First-principles data

TiPtRhZn in I-4m2 by r2SCAN → volume 14.3 Å³ per atom
tetragonal AsSbTi2Zr2 in I4mm, #107 by WC → formation energy -0.84 eV per atom
hexagonal Sc2SeTe in P-6m2, #187 by PBEsol → bulk modulus 79 GPa
PtAg5 in P-6m2 by PBEsol → density of states within about 0.2 eV of the Fermi level 0.329 states/eV per atom, shear modulus (Hill average) 43.14 GPa, Young's modulus (Hill average) 117.5 GPa, Drude plasma energy (mean over directions) 7.599 eV, Drude plasma energy (in the basal plane) 8.296 eV, Drude plasma energy (along c) 5.965 eV